anatase TiO2 with 1 Gd for Ti and 1 interstitial H in 16 formula units, lowest arrangement found, stress-free
functional: LDA
remark: the same calculation in r2SCAN+rVV10 missed its lab check; the rutile cell can't hold a distortion that may lower it; these methods wrongly put other TiO2 phases below rutile
energy relative to rutile: -20.8 meV per formula unit

CH3CH* dissociation to CH3C* + H* on the Ti5Si3(0001) surface exposing both Si and Ti
functional: rev-vdW-DF2
remark: this method missed its lab check; the program warned about an electronic state
E_a from the adsorbed reactant: 0.47 eV

OH-terminated α-cristobalite SiO2(101) with 4.9 OH nm⁻² as single silanols, reaction O-Si(SiCl3)Cl2* + H2 → O-SiH(SiCl3)Cl* + HCl (co-reactant's ligand exchange; following O-H* + Si2Cl6 → O-Si(SiCl3)Cl2* + HCl; the grafted Si is bonded to one O of the surface; SiCl3 = trichlorosilyl), 1.63 nm² cell
functional: transition-state theory on HSE06-D3(BJ)//r²SCAN+rVV10 with a ωB97M-V cluster correction
remark: r2SCAN+rVV10 missed its lab check on barriers
log10(r/s⁻¹) per free site from the gas at 1 Torr and 100 °C: -24.8
log10(r/s⁻¹) per free site from the gas at 1 Torr and 200 °C: -18.7
log10(r/s⁻¹) per free site from the gas at 1 Torr and 300 °C: -14.7
log10(r/s⁻¹) per free site from the gas at 1 Torr and 400 °C: -12.0

an O vacancy with added H and Cl near the interface of nitrided SiO2 on the polar faces of 4H-SiC, 0.9 Å into the amorphous SiO2 from interface 1, the Si face, (0001), of 4H-SiC against nitrided SiO2
functional: HISS
remark: one site in one model; not checked against measurements
binding energy of H and Cl relative to the free atoms (positive = bound), charge 0 in initial and final configurations: 6.15 eV
binding energy (positive if bound) relative to a free H atom and a free Cl atom (Fermi level at the VBM of 4H-SiC): 5.00 eV
binding energy (positive if bound) relative to a free H atom and a free Cl atom (Fermi level at mid-gap of 4H-SiC): 6.15 eV
binding energy (positive if bound) relative to a free H atom and a free Cl atom (Fermi level at the CBM of 4H-SiC): 6.15 eV

[Cu(H2O)6]²⁺ + C10H8N2 = [Cu(C10H8N2)(H2O)4]²⁺ + 2 H2O (aqueous), ligand, in any protonation state: 2,2′-bipyridine
functional: ωB97M-V/SMD//B3LYP-D4 with no outer waters
remark: this method missed its lab check; the method's mean absolute error on like measurements is 9.3 log units
log10 of the stability constant at 25 °C: 15.4
standard-state reaction Gibbs free energy (25 °C): -87.9 kJ/mol

TaAl3 (I4/mmm), D022 structure, in compression along [110], other stresses relaxed
functional: r2SCAN
lateral strain ε_lat normal to the plane containing the load axis and [001] at 12% longitudinal compressive strain: 1.1 %

(2×2)-O/Ru(0001) (1/4 ML O, hcp) with an additional 15.9 F nm⁻² adsorbed, 1.01 nm² cell
functional: r²SCAN+rVV10
remark: a rebuilt layer, which a real surface needn't reach
initial mean Bader charge on lifted surface Ru with 5 bonds to added F: 0.11 e
mean length of the intact back bonds to O, Ru before the modification (lifted surface Ru bonded to 5 F of the added atoms): 2.466 Å
mean length of the intact back bonds to O, Ru after the modification (lifted surface Ru bonded to 5 F of the added atoms): 2.320 Å

P6_3mc ZnO with a substitutional Mo_Zn concentration of 5.9×10²⁰ cm⁻³ (1.39% of Zn sites), periodic array of neutral dopants, at the undoped r2SCAN lattice, site symmetry 3m, no spin-orbit coupling
functional: r2SCAN
remark: not checked against measurements
Fermi level relative to the conduction band minimum in the rigid-band model of the undoped host with the same number of electrons: 1.216 eV
rigid-band density of states at the Fermi level of the undoped host at the same electron concentration: 2e+21 per eV per cm³

cyclo[CH(CH3)CH2CH2CH2CH2]* + * → cyclo[C(CH3)CH2CH2CH2CH2]* + H* on HfN(100) (Hf/N-terminated)
functional: rev-vdW-DF2
C-H separation at the saddle point for the dissociating bond: 1.55 Å
ν_imag of the transition state (magnitude, slab frozen): 1034 1/cm
net Bader charge of the adsorbate at the transition state: -0.30 e
ZPE correction to the forward barrier: -0.16 eV

monoclinic HfO2 (P21/c), S on O's site next to Zr on Hf's site, in its lowest form at each charge
functional: HSE06
remark: the supercell may bias an open shell's anisotropy; not checked against measurements
lowest principal value of the elastic dipole tensor for q = -1, E_F = E_VBM (positive = expansive): 1.1 eV
intermediate principal double-force moment of the defect (elastic dipole, positive = expansive), charge -1, Fermi level at the top of the valence band: 12.2 eV
most positive principal value of the elastic dipole tensor for charge state -1, Fermi level pinned at the VBM (positive for an expansive defect): 22.7 eV

aqueous cleavage of the Si-O bond of SiF-O at a bridgehead of the cage Si(OSiH2O)3SiH (a cluster model of SiO2) by F⁻, 3 further explicit waters, etchant at 1 mol/L, associative path
functional: ωB97M-V/SMD//B3LYP-D4
remark: this method missed its lab check
ΔG‡ at 25 °C (maximum rise in G from the reactants or any prior minimum): 49.0 kJ/mol
log10 of the per-bond transition state theory rate in s⁻¹ at 25 °C in 1 M etchant: 4.2
base-10 logarithm of the second-order rate constant per bond in L/(mol·s) from the Eyring equation at 25 °C and infinite dilution: 4.2

cation–anion codoped Pca2₁ ZrO2 (Y on 3.12% of cation sites, H on 1.56% of anion sites), stress-free, one quasi-random Zr31YO63H cell, uniform polarization reversal with oxygen crossing the cation planes, through Pbcm
functional: r2SCAN
remark: the same calculation in r2SCAN+rVV10 missed its lab check; real films switch at far lower fields
forward-switching intrinsic E_c, from the steepest gradient of the energy–polarization path: 14.3 MV/cm
intrinsic coercive field for backward switching, from the steepest slope of the energy path: 14.3 MV/cm

monoclinic Ga2O3, Ga-site Re (Re_Ga), on the Ga site with 6 O neighbours at a mean 2.00 Å, net spin 1 μB at charge +3 and 2 μB at charge +2
functional: HSE06
remark: such energies were too low in their lab check
vertical transition energy for radiative electron capture, initial charge state +3: 2.08 eV
vertical photoionisation energy for electron release from charge state +2: 4.08 eV

reaction ScCp2Cl* → ScCpCl* + (Cp)* on Al/Sc-terminated Al3Sc(111) precovered with 10.3 H per nm², 2.03 nm² cell
functional: rev-vdW-DF2
remark: this method missed its lab check on clean surfaces' barriers; DFT didn't follow the whole path
E_a from the adsorbed reactant: 1.02 eV

bixbyite Y2O3, O–Ge complex (O_i–Ge_Y), charge +2, spin 1/2, on the Y site with 6 O at a mean 2.28 Å, about C1 symmetry, nucleus: O with 1 O at 1.44 Å, 1 Ge at 1.92 Å and 2 Y at 2.54 to 2.68 Å, part of the defect, 2.58 Å from the atom with the most spin
functional: r²SCAN on HSE06 geometries
remark: in a test radical the isotropic part was over 25% off the all-electron value
¹⁷O A_iso: -18.8 MHz
A_dip(¹⁷O) (A∥ = A_iso + 2A_dip): -18.0 MHz

diamond-cubic Ge (Fd-3m), In on Ge's site next to a vacancy of Ge, at the measured lattice, charge 0, spin 1/2, about C2h symmetry, nucleus: Ge with 4 Ge at 2.45 to 2.48 Å, 4.16 Å from the atom with the most spin, mean of 2 alike
functional: HSE06
remark: probably depends on the cell's size; sensitive to the k-mesh
net spin within the atom's Voronoi cell: 0.017 electrons
s-projected spin magnetization within the atom's PAW sphere: 0.003 electrons
integrated p spin density inside the atomic PAW sphere: 0.007 electrons